First-principles data

## tetragonal NH4TlCl4 in I4_1/a
r2SCAN+rVV10 shifted to the HSE06 gap results
refractive index in the long-wavelength limit: 1.78
ε_∞: 3.16
refractive index at a wavelength of 589 nm: 1.83
static electronic birefringence: 0.018
Δn at 589 nm: 0.020
constringence: 20

## orthorhombic Li5CoCl8 in Cmmm
r2SCAN+U results
minimum Co–Cl interatomic distance: 2.27 Å
minimum Li–Cl interatomic distance: 2.47 Å

## rhombohedral YSc3Pd8Sn4 in R-3m
r2SCAN results
bulk elastic modulus: 124 GPa

## rhombohedral CaMgSc4O8 in R3m
r2SCAN results
elastic stiffness C11: 261 GPa
elastic stiffness C12: 106 GPa
elastic stiffness C13: 90.8 GPa
elastic stiffness C33: 241 GPa
elastic stiffness C44: 58.7 GPa
elastic stiffness C14: 11.9 GPa

## orthorhombic Sr5Pt4 in Pnma
r2SCAN results
Sr 4d PDOS at E_F (states/eV/Sr atom): 0.22
Pt 5d PDOS at E_F (states/eV/Pt atom): 0.064

## rhombohedral CaGdO2 in R-3m
r2SCAN results
Drude plasma frequency: 3.42 eV
r.m.s. Fermi speed: 4.94 ×10⁵ m/s
ρλ: 22.3 ×10⁻¹⁶ Ω m²
lowest free-carrier plasma energy: 2.51 eV
highest plasma frequency ω_p in any direction: 3.79 eV
resistivity × MFP along the best axis: 18.3 ×10⁻¹⁶ Ω m²

## cubic Mn3Sn in Fm-3m
r2SCAN results
DOS(E_F): 0.75 per eV per atom

## rhombohedral TiTa(PO4)3 in R3c
r2SCAN results
m_e* (∥ ab): 8.4 mₑ
m_e*[001]: 6.8 mₑ